Computed values

CCSD(T) with measured sublimation enthalpies gives the reaction RhCp(CO)2(g) + 5 HCOOH(g) → Rh(s) + 12 CO(g) + 15/2 H2(g) an enthalpy of reaction at 298 K of 7.24 eV.
CCSD(T) with measured sublimation enthalpies gives the reaction MoCl4(g) + 2/3 B2H6(g) → Mo(s) + 4/3 BCl3(g) + 2 H2(g), per Mo atom deposited an enthalpy of reaction at 298 K of -2.54 eV.
CCSD(T) with measured sublimation enthalpies gives the formation of Ru(s) and 2 Cl2(g) from RuCl4(g) an enthalpy of reaction at 298 K of 0.99 eV.
ωB97M-V with measured sublimation enthalpies gives the reaction Ir(acac)3(g) + 15/2 H2(g) → Ir(s) + 6 CO(g) + 9 CH4(g) (acac: acetylacetonate) (remark: this method missed its lab check) an enthalpy of reaction at 298 K of -2.85 eV.